DFT results

| crystal | system | functional | nearest-neighbor N-Sn distance (charge state -1) [Å] | Δr(N) from the lattice site, q = -1 [Å] |
|---|---|---|---|---|
| α-stannous oxide | N_O defect | DD-RSH-CAM | 2.15 | 0.01 |